third intermediate (INT3) of Si–N bond cleavage by the F⁻ anion in water, SiF₃–N(CH₃)₂ SiCN model cluster, 3 further explicit waters, etchant at 1 mol/L, associative path; at this point: adduct
functional: B3LYP-D4/C-PCM
Si(central)–N(leaving) bond length: 2.027 Å
Si-O bond length (entering group): 1.751 Å
new bond–leaving group bond angle: 87 deg

fifth transition state in the aqueous cleavage of the Si-N bond of Si(NH2)F2-NHSiH3 (a cluster model of silicon nitride) by H2F3⁻, 3 further explicit waters, etchant at 1 mol/L, associative path; at this point: Si-N breaks
functional: B3LYP-D4/C-PCM
Si(central)–N(leaving) bond length: 3.163 Å
magnitude of the imaginary frequency ν‡: 62 cm-1

Int-2 in the breaking of the silicon–nitrogen bond of Si(NH₂)₂(OH)–NHSiH₃ (cluster model for silicon nitride) by aqueous F⁻, 6 further explicit waters, etchant at 1 mol/L, associative path; at this point: adduct
functional: B3LYP-D4/C-PCM
Si(central)–N(leaving) bond length: 2.092 Å
Si-F bond length (entering group): 1.702 Å
new bond–leaving group bond angle: 180 deg

first transition state in the aqueous cleavage of the Si-N bond of Si(CH3)(NH2)2-NHSiH3 (a cluster model of SiCN) by two HF, 3 further explicit waters, etchant at 1 mol/L, its parts already together, associative path; at this point: Si-F forms
functional: B3LYP-D4/C-PCM
Si(central)–N(leaving) bond length: 1.712 Å
magnitude of the imaginary frequency ν‡: 107 cm-1
length of the partially formed Si-F bond: 2.393 Å
angle between the incoming and leaving groups at the reaction center: 84 deg

the product complex of the gas-phase ligand exchange Hf(N(CH3)2)4 + SiH2I2 → Hf(N(CH3)2)3I + SiH2IN(CH3)2, singlet
functional: ωB97X-D3(BJ)
Si–N distance (bond formed in the reaction): 1.80 Å
MBO(Si–N) for the bond formed during the reaction: 0.84

fourth transition state in the aqueous cleavage of the Si-N bond of Si(NH2)2F-N(SiH3)2 (a cluster model of silicon nitride) by H3PO4 with H3O⁺, 3 further explicit waters, etchant at 1 mol/L, its parts already together, associative path; at this point: H transfer
functional: B3LYP-D4/C-PCM
Si(central)–N(leaving) bond length: 1.812 Å
magnitude of the imaginary frequency ν‡: 278 cm-1

fifth transition state in the aqueous cleavage of the Si-N bond of SiF3-NHSiH3 (a cluster model of silicon nitride) by H3PO4, 6 further explicit waters, etchant at 1 mol/L, associative path; at this point: Si-N breaks
functional: B3LYP-D4/C-PCM
Si(central)–N(leaving) bond length: 3.121 Å
magnitude of the imaginary frequency ν‡: 71 cm-1

second intermediate in the aqueous cleavage of the Si-N bond of Si(NH2)(OH)2-NH2 (a cluster model of silicon nitride) by HF with HCl, 3 further explicit waters, etchant at 1 mol/L, its parts already together, associative path; at this point: adduct
functional: B3LYP-D4/C-PCM
Si(central)–N(leaving) bond length: 1.958 Å
Si-F bond length (entering group): 1.686 Å
new bond–leaving group bond angle: 176 deg

the third intermediate in the aqueous cleavage of the Si-N bond of SiF3-NHSiF3 (a cluster model of silicon nitride) by F⁻, 3 further explicit waters, etchant at 1 mol/L, associative path; at this point: adduct
functional: B3LYP-D4/C-PCM
Si(central)–N(leaving) bond length: 2.066 Å
Si-O bond length (entering group): 1.730 Å
new bond–leaving group bond angle: 89 deg

the fifth transition state in the aqueous cleavage of the Si-N bond of Si(NH2)2-NH in the ring Si(NH2)2NH(SiH2NH) (a cluster model of silicon nitride) by water (helped by H3PO4), 3 further explicit waters, etchant at 1 mol/L, associative path; at this point: H transfer
functional: B3LYP-D4/C-PCM
Si(central)–N(leaving) bond length: 2.052 Å
magnitude of the imaginary frequency ν‡: 907 cm-1

fifth intermediate in the aqueous cleavage of the Si-N bond of Si(NH2)2(OH)-N(SiH3)2 (a cluster model of silicon nitride) by HF with H3PO4, 3 further explicit waters, etchant at 1 mol/L, its parts already together, associative path; at this point: adduct
functional: B3LYP-D4/C-PCM
Si(central)–N(leaving) bond length: 1.801 Å
Si-F bond length (entering group): 1.697 Å
new bond–leaving group bond angle: 93 deg